Task: estimate the DFT (r2SCAN) result for the (110) face of tetragonal In$_4$Sr$_4$Ba$_5$ (I4/m) (terminated by Ba over In and, on the other side, terminated by Sr over In).
Answer: mean surface energy γ 0.47 J m⁻² and isotropic part of the mean tensile surface stress 0.1 N/m

Q: What does hybrid DFT (HSE06) give for a randomly mixed alloy of B$_{0.033}$In$_{0.967}$N (P6$_3$mc)?
A: The calculated energy gap including spin-orbit interaction is 0.75 eV and the calculated E$_g$ bowing factor is 7.33 eV.